First-principles data

Task: estimate the HSE06 hybrid DFT result for a (110) slab of tetragonal ordered Hf0.8Zr0.2C (#87) (t_film = 15.5 Å) (remark: doubtful: it includes the strain energy of another functional's geometry).
Answer: surface energy γ 2.85 J/m2

Q: What does HSE06 hybrid DFT give for a (110) slab of triclinic Cs2ThH2S4 (#2) (t_film = 13.1 Å)?
A: The valence band maximum below the vacuum level is 5.41 eV.

Task: estimate the GGA-PBEsol result for the (11-20) surface of MoGeO2 (R-3m) (5.6 Å film).
Answer: vacuum work function 4.21 eV

Q: What does GGA-PBEsol give for a (101) slab of tetragonal Ca2Mg3La (#123) (t_film = 11.1 Å)?
A: The mean density of states in a window of roughly ±0.2 eV centred on EF is 1.056 states/eV per atom.

Q: What does r²SCAN+rVV10 give for a Pb dopant on a Sn site in tetragonal MgMnSn (#129) (1-in-8 replacement)?
A: The mean density of states in a window of roughly ±0.4 eV centred on EF is 0.433 states/eV per atom, the spin polarization near EF is -29.60 %, the net μ_spin per cell is 30.89 μ_B and the largest atomic spin magnetic moment is 4.067 μ_B.

Task: estimate the GW (G₀W₀@r²SCAN) result for S substituting for O (5-fold site) in RbLiCrO4 (P63) (1 in 24).
Answer: calculated maximum bandgap in the neighbourhood of the Fermi energy 5.297 eV and calculated energy gap between occupied and unoccupied states 5.297 eV

Task: estimate the optB88-vdW result for a (10-11) slab of trigonal Ta10Ge7 (#162) (t_film = 8.4 Å).
Answer: mean density of states in a window of roughly ±0.2 eV centred on EF 0.526 states/eV per atom

Q: What does rev-vdW-DF2 give for monoclinic Ge3SSeTe (#8)?
A: The hole eff. mass (directional harmonic avg.) is 0.071 mₑ.

Q: What does r²SCAN+D3(BJ)-ATM give for a neutral Al vacancy (site 1 of 2) in Al4ZrTiO10 (Amm2) (48-atom cell)?
A: The net μ_spin per cell is 3 μ_B and the largest atomic spin magnetic moment is 0.724 μ_B.

Q: What does r2SCAN meta-GGA give for neutral interstitial H in orthorhombic TiAl2 (#59) (24-atom simulation cell, Al-rich chemical potentials)?
A: The formation energy is -0.59 eV.

Task: estimate the r2SCAN meta-GGA result for a W dopant on a Nb site (site 2 of 2) in hexagonal Ta2Nb3VN6 (#187) (1-in-12 replacement).
Answer: energy of substitution 2.11 eV

Task: estimate the SCAN+rVV10 result for a (100) slab of monoclinic BaPt2GeBi (#11) (t_film = 9.5 Å).
Answer: vacuum work function 3.60 eV

Q: What does HSEsol give for the (110) surface of V4MnAl (P4/mmm) (4.2 Å film)?
A: The calculated energy gap is 0.00 eV.

Task: estimate the PBEsol+DMFT result for neutral interstitial He in tetragonal Pd4CuGaAs (#123) (28-atom supercell).
Answer: largest screened d-shell local moment in the paramagnetic phase 0.015 μ_B and largest instantaneous d-electron local moment 0.736 μ_B

Task: estimate the r2SCAN meta-GGA result for a neutral Sc interstitial in trigonal Sc3RuGa3Ge2 (#157) (54-atom supercell).
Answer: mean density of states in a window of roughly ±0.4 eV centred on EF 0.327 states/eV per atom

Q: What does r²SCAN+rVV10 give for rhombohedral IrCo (#160) (remark: not the ground state)?
A: The mean density of states in a window of roughly ±0.4 eV centred on EF is 1.048 states/eV per atom, the spin polarization near EF is -37.48 % and the largest atomic spin magnetic moment is 2.110 μ_B.